| Formula | Space group | Theory | Formation energy from the elements [eV/atom] |
|---|---|---|---|
| InTaF3 | P-1 | r²SCAN | -2.5 |
| Ca2Gd2O5 | P63/mmc | r²SCAN | -3.4 |
| CuGeO3 | Pnma | r²SCANh | -1.3 |
| Ge2WO7 | C2221 | r²SCAN+rVV10 | -2.0 |